| formula | space group | functional | calculated electronic band gap [eV] |
|---|---|---|---|
| TaRh2Cu | #225 | HSE06 | 0.00 |